a mean-field microkinetic model on optB88-vdW//rev-vdW-DF2 (worse than guessing on published processes) run on thermal atomic layer deposition of Ir on Ir(111) from Ir(CH₂CHCH₂)(CO)₃ and O₂, with Ir(CH₂CHCH₂)(CO)₃ dosed first, doses: 10 Pa for 2 s then 100 Pa for 10 s, with 5 s purges (remark: this model missed its lab check; the model has no sink for the precursor's carbon, so any that stays limits growth; near this end, growth that counts as self-limited may still rise with the dose) finished: lowest temperature of the ALD window (scanned from 50 to 400 °C) = 200 °C